First-principles data

We ran DFT-HSE06 on an O vacancy in a-Si40N40O20 (at.%) (⟨…⟩ over sites) (remark: this method missed its lab check in oxides; a learned potential made the glass; only 4 of 12 sites gave a value) and found that its unrelaxed charge transition level from E_VBM, -2 → -1 in the -2 geometry is 2.61 eV and its vertical trap depth below the conduction band edge for q = -2 → -1 is 1.96 eV.

We ran DFT-HSE06 on Pt in an interstitial position in a-Zr33.33O66.67 (at.%) (⟨…⟩ over sites) (remark: this method missed its lab check; a learned potential made the glass; often inside a band) and found that its unrelaxed charge transition level from E_VBM, +3 → +4 in the +3 geometry is -0.43 eV, its vertical trap depth below the conduction band edge for q = +3 → +4 is 5.63 eV, its unrelaxed charge transition level from E_VBM, +2 → +3 in the +2 geometry is -0.02 eV and its vertical trap depth below the conduction band edge for q = +2 → +3 is 5.22 eV.